[DFT-PBEsol] SrMg2As2 (C2/m): Debye temperature (elastic) = 351.7 K
[DFT-PBEsol] Ga3Al3Sb4As2 (P3m1): Debye temperature (elastic) = 290.3 K
[HSE06+D3(BJ)] Sc2OS2 (Cmc2_1): Debye temperature (elastic) = 521.9 K
[DFT-PBEsol] TaTiSi2 (Pmn21): Debye temperature (elastic) = 490.6 K
[DFT-PBEsol] NiCuIn (Amm2): Debye temperature (elastic) = 324.8 K
[MACE-MPA-0 (machine-learned potential)] CuPb2As3 (Cc): Debye temperature (elastic) = 148.0 K
[DFT (LDA)] SnGe4C (P3m1): Debye temperature (elastic) = 323.3 K
[DFT-PBEsol] IrPd (P4/mmm): Debye temperature (elastic) = 378.1 K
[DFT-r2SCAN] ordered CsFe2Se1.5S0.5 (Amm2): Debye temperature (elastic) = 313.6 K
[PET-MAD-S 1.6 (machine-learned potential)] In3BAs3Sb (Pmm2): Debye temperature (elastic) = 246.6 K
[DFT-PBEsol] CdAt2 (I-42d): Debye temperature (elastic) = 81.10 K
[DFT-PBEsol] NaLaTi2O6 (R3): Debye temperature (elastic) = 401.5 K
[DFT-r2SCAN] RhMg (R-3m): Debye temperature (elastic) = 414.4 K
[MACE-MPA-0 (machine-learned potential)] Rb2AsPS4 (P1): Debye temperature (elastic) = 131.1 K
[MACE-MPA-0+D3(BJ) (machine-learned potential)] La4C4S3O (Cm): Debye temperature (elastic) = 252.2 K
[DFT-PBEsol] GaAsO3 (R3m): Debye temperature (elastic) = 294.2 K
[DFT-PBEsol] Bi3SbS4O4 (Amm2): Debye temperature (elastic) = 205.8 K
[rVV10] AgAlTe2 (P-4m2): Debye temperature (elastic) = 177.3 K
[HSEsol] YAuGa (P6_3/mmc): Debye temperature (elastic) = 300.9 K
[DFT-HSE06] La2Ir2Ni (Immm): Debye temperature (elastic) = 185.0 K
[SevenNet-l3i5 (machine-learned potential)] V2Ru2CoPt3 (Fmmm): Debye temperature (elastic) = 366.2 K
[HISS] SrCaOTe (P6_3mc): Debye temperature (elastic) = 240.1 K
[DFT-HSE06] YScCu2 (P4/mmm): Debye temperature (elastic) = 314.0 K
[PET-OMat-S+D3(BJ) (machine-learned potential)] CaNb2O6 (C2/m): Debye temperature (elastic) = 462.4 K